Simulation summary

Crystal, Symmetry, Case, Theory, Work function φ [eV]
TiIrSi2(100) slab, "Pmn21, no. 31", 7.9 Å film, PBEsol, 4.8
Ta5NbN6(10-10) slab, "P-62m, no. 189", 4.5 Å film, r²SCAN, 4.7
Ta2NbRu3(110) slab, "P4/mmm, no. 123", 6.5 Å film, PBE, 4.5
Ca2CuO2Br2, "I4/mmm, no. 139", "atomically thin sheet, 2 layers", PBE+D3(BJ), 5.5
Ga2AlAsSb2, I-4m2, "(100) surface, 10.7 Å film", PBEsol, 4.4
NbSeBr, F-43m, "(001) surface, 5.2 Å film", PBE, 4.7
TiNbMo2(010) slab, "Imm2, no. 44", 4.5 Å film, r²SCAN, 4.4
BiVN2F2, Cmmm, "(010) surface, 7.5 Å film", PBE, 5.7